r2SCAN+rVV10 run on NbSeS (space group P321) finished: formation enthalpy = -1.10 eV/atom
r2SCAN+U+rVV10 run on TmIG (Tm₃Fe₅O₁₂) finished: formation enthalpy = -2.62 eV/atom
DFT (PBEsol) run on Dy₂Os₂Sn (space group C2/c) finished: formation enthalpy = -0.34 eV/atom
DFT (PBEsol) run on ZnAl31As31Po (space group R3m) finished: formation enthalpy = -0.41 eV/atom
r2SCAN meta-GGA run on Ag₃Hg(AsO₄)Te (space group P2₁2₁2₁) finished: formation enthalpy = -0.63 eV/atom
r2SCAN meta-GGA run on Ho₂CoGe₆ (space group Cmce) finished: formation enthalpy = -0.53 eV/atom
r2SCAN meta-GGA run on Cs₂CaGeCl₆ (space group Fm3̄m) finished: formation enthalpy = -2.04 eV/atom
r2SCAN meta-GGA run on Li2CaAl4Te8 (space group P-4) finished: formation enthalpy = -0.84 eV/atom